Computed values

PBEsol0 gives ScInYN3 in P3m1 a calculated energy gap of 2.89 eV.